Calculated properties

Q: What does r²SCAN give for ε-TiH2 [I4/mmm]?
A: The density is 3.89 g/cm3, the energy relative to competing phases is -64 meV per atom, the cohesion energy is 3.66 eV per atom and the density of states at the Fermi level is 0.29 per eV per atom.
Measurements on it find a density of 3.9 g/cm³ (tetragonal). Measurements on TiH2 (phase not stated) find a cohesive energy of 3.59 eV per atom.

Q: What does r2SCAN+rVV10 give for ordered Ba0.5Ca0.5O2 [C2/m]?
A: The density is 4.76 g/cm3, the energy relative to competing phases is 64 meV per atom and the cohesion energy is 4.77 eV per atom.

Task: estimate the r²SCAN result for H2MoTi2 [I4/mmm].
Answer: V/N 10.6 A^3/atom

Task: estimate the time-dependent LDA result for L12 Rh3Ta.
Answer: main EELS peak energy (TDDFT) 28.3 eV

Q: What does r²SCAN give for Al2CuTi [P4/mmm]?
A: The formation energy from the elements is -0.41 eV per atom.

Q: What does r2SCAN+rVV10 give for BCl3F4Sn2 [P31m]?
A: The density is 3.84 g/cm3, the energy relative to competing phases is 18 meV per atom and the cohesion energy is 4.20 eV per atom.

Task: estimate the r²SCAN result for Eu3MgO8Si2 [P21/c].
Answer: V/N 14.4 A^3/atom

Task: estimate the r²SCAN result for CoScSn [P63/mmc].
Answer: formation energy from the elements -0.41 eV per atom

Q: What does r²SCAN give for SrAcTl2 [Fm-3m]?
A: The density is 8.73 g/cm3, the energy relative to competing phases is 8 meV per atom, the cohesion energy is 2.88 eV per atom and the density of states at the Fermi level is 0.72 per eV per atom.

Q: What does phonons alone in PBEsol, at 300 K give for Sb3TiY2 [R-3m]?
A: The electron mean free path λ (300 K) is 6.4 nm.

Q: What does r²SCAN give for Ca2NNa [Cmcm]?
A: The computed band gap is 0.00 eV.

Q: What does r²SCAN give for MoNiSi [Cmcm]?
A: The formation energy from the elements is -0.51 eV per atom.